When Rb2CdHfSe4 (P-6m2) (+1.5% biaxial strain in the (0001) plane) is calculated with rev-vdW-DF2, the strain-induced change in total energy is 2.865 meV/atom and the direction-averaged in-plane stress σ$_{ip}$ (positive for tension) is 0.860 GPa.